First-principles data

LiScO2 (lithium scandate) (I41/amd, no. 141); DFT-r2SCAN; density: 3.44 g/cm³; energy above competing phases: -68 meV/atom; cohesive energy: 6.06 eV/atom
LaCoNiAs2 (P4/nmm, no. 129); DFT-r2SCAN; density: 8.05 g/cm³; energy above competing phases: 39 meV/atom; cohesive energy: 4.64 eV/atom; states at Fermi level: 0.50 per eV per atom
Ag4SbSe5 (I4/m, no. 87); DFT-r2SCAN; density: 7.24 g/cm³; energy above competing phases: 27 meV/atom; cohesive energy: 2.80 eV/atom; states at Fermi level: 0.49 per eV per atom
LiMgPdSn (F-43m, no. 216); DFT-r2SCAN; density: 6.28 g/cm³; energy above competing phases: -32 meV/atom; states at Fermi level: 0.26 per eV per atom
Ca5YO6 (C2/m, no. 12); DFT-r2SCAN; density: 3.88 g/cm³; energy above competing phases: 46 meV/atom; cohesive energy: 5.81 eV/atom; states at Fermi level: 0.16 per eV per atom
Zn2GeSiN4 (P21, no. 4); DFT-r2SCAN; density: 5.53 g/cm³; energy above competing phases: 6 meV/atom; cohesive energy: 4.48 eV/atom
Cu2InAlS4 (I-4, no. 82); DFT-r2SCAN; density: 4.18 g/cm³; energy above competing phases: 5 meV/atom; cohesive energy: 4.00 eV/atom
rock-salt mercury telluride; r2SCAN+rVV10; density: 9.87 g/cm³; energy above competing phases: 94 meV/atom; cohesive energy: 1.69 eV/atom; states at Fermi level: 0.60 per eV per atom [experiment: HgTe (F-43m): cohesive energy = 295 kJ/mol (heats of formation); HgTe (coloradoite, F-43m): density = 8.0855 g/cm³ (X-ray)]
HgPt2S3 (P-3m1); DFT-r2SCAN; density: 9.80 g/cm³; energy above competing phases: -1 meV/atom; cohesive energy: 3.89 eV/atom; states at Fermi level: 0.10 per eV per atom
EuCu3O4 (Pm-3n, no. 223); r2SCAN+U; density: 7.43 g/cm³; energy above competing phases: 32 meV/atom; states at Fermi level: 0.50 per eV per atom
LiTiGa6 (P4/mmm, no. 123); DFT-r2SCAN; density: 6.38 g/cm³; energy above competing phases: 53 meV/atom; cohesive energy: 3.18 eV/atom; states at Fermi level: 0.29 per eV per atom
Zr2Cr4Si5 (Ibam, no. 72); DFT-r2SCAN; density: 5.70 g/cm³; energy above competing phases: 18 meV/atom; cohesive energy: 4.91 eV/atom; states at Fermi level: 0.47 per eV per atom
lanarkite-type dilead molybdate; r2SCAN+rVV10; density: 7.27 g/cm³; energy above competing phases: 5 meV/atom; cohesive energy: 5.12 eV/atom [experiment: density = 7.1 g/cm³ (single crystal)]
RbCuBr2 (Cmcm, no. 63); r2SCAN+rVV10; density: 4.39 g/cm³; energy above competing phases: 20 meV/atom; cohesive energy: 3.13 eV/atom
Ag2Ga2SeS3 (C2, no. 5); DFT-r2SCAN; density: 4.94 g/cm³; energy above competing phases: 3 meV/atom; cohesive energy: 3.46 eV/atom
Mg2RuSn (F-43m); DFT-r2SCAN; density: 6.42 g/cm³; energy above competing phases: 157 meV/atom; cohesive energy: 3.29 eV/atom; states at Fermi level: 0.59 per eV per atom
Ta3GeC2 (P63/mmc); DFT-r2SCAN; density: 13.54 g/cm³; energy above competing phases: 43 meV/atom; cohesive energy: 7.72 eV/atom; states at Fermi level: 0.36 per eV per atom
Ca3N (P63/mcm, no. 193); DFT-PBEsol; density: 1.96 g/cm³; energy above competing phases: 18 meV/atom; states at Fermi level: 0.53 per eV per atom
Sr3Ta2O8 (I41/a, no. 88); DFT-r2SCAN; density: 6.64 g/cm³; energy above competing phases: 66 meV/atom; cohesive energy: 6.63 eV/atom
BaTeO4 (barium tellurate) (P21/c, no. 14); DFT-r2SCAN; density: 5.38 g/cm³; energy above competing phases: -45 meV/atom; cohesive energy: 4.56 eV/atom
SrY2S4 (Pnma); DFT-r2SCAN; density: 3.79 g/cm³; energy above competing phases: -38 meV/atom; cohesive energy: 5.58 eV/atom [experiment: density = 3.82 g/cm³ (orthorhombic, X-ray density)]
Nd2Y (R-3m, no. 166); DFT-r2SCAN; density: 5.90 g/cm³; energy above competing phases: 16 meV/atom; states at Fermi level: 1.10 per eV per atom
ScGaO3 (Pnma, no. 62); DFT-r2SCAN; density: 5.40 g/cm³; energy above competing phases: 56 meV/atom; cohesive energy: 5.99 eV/atom
Rb2PdF6 (Fm-3m, no. 225); r2SCAN+rVV10; density: 4.37 g/cm³; energy above competing phases: 9 meV/atom; cohesive energy: 3.64 eV/atom
BaSr2Sn3O9 (C2); r2SCAN+rVV10; density: 6.69 g/cm³; energy above competing phases: 11 meV/atom; cohesive energy: 5.36 eV/atom
chalcopyrite silver gallium selenide (I-42d, no. 122); r2SCAN+rVV10; density: 5.68 g/cm³; energy above competing phases: -29 meV/atom; cohesive energy: 3.40 eV/atom [experiment: density = 5.7 g/cm³ (chalcopyrite, 298 K), cohesive energy = 3.651 eV per atom (mass spectrometry)]
Lu6Te2S (P21/c, no. 14); DFT-r2SCAN; density: 9.61 g/cm³; energy above competing phases: 70 meV/atom; cohesive energy: 4.72 eV/atom; states at Fermi level: 0.67 per eV per atom
Ag2Al2Te3S (C2); DFT-r2SCAN; density: 5.07 g/cm³; energy above competing phases: 31 meV/atom; cohesive energy: 3.37 eV/atom
Mg2NbN3 (P21/c, no. 14); DFT-r2SCAN; density: 4.83 g/cm³; energy above competing phases: 12 meV/atom; cohesive energy: 5.27 eV/atom
YCBr (C2/m, no. 12); optB86b-vdW; density: 4.66 g/cm³; energy above competing phases: -8 meV/atom; states at Fermi level: 0.27 per eV per atom
rhombohedral BiAlO3 (R3c); DFT-r2SCAN; density: 8.49 g/cm³; energy above competing phases: 52 meV/atom; cohesive energy: 5.13 eV/atom [experiment: density = 8.201 g/cm³ (perovskite, from unit-cell volume)]
scheelite-type SrMoO4 (I41/a); DFT-r2SCAN; density: 4.69 g/cm³; energy above competing phases: -254 meV/atom; cohesive energy: 5.89 eV/atom [experiment: density = 4.662 g/cm³ (298 K)]